LAK ΔSCF on r2SCAN geometries predicts that a Ta atom (bonded to 1 O at 2.14 Å, 5 N at 2.20 to 2.40 Å and 2 Ta at 2.74 to 2.76 Å; in the electrode's outer plane) in a stack of TaN(001)/m-HfO2(001)/TaN(001) MIM structure (remark: atoms' shifts narrowly missed their lab check; one small model of the interface; the stack has a lower, rebuilt form) has an offset of the solid's Fermi-referenced Ta 4f binding energy from the vacuum-referenced Ta 4f ionization energy of gaseous TaF5 of -11.60 eV and an E_B(Ta 4f) − mean E_B(Ta 4f, electrode interior) of 0.26 eV.